Cl/diamond(100), coverage 4.0 Cl nm⁻², adsorbed on the clean 2×1 reconstruction with symmetric dimers, cell area 1.01 nm² / r²SCAN+rVV10 (remark: r2SCAN+rVV10's magnetism here may be an artefact) / broken back-bond count per simulation cell 0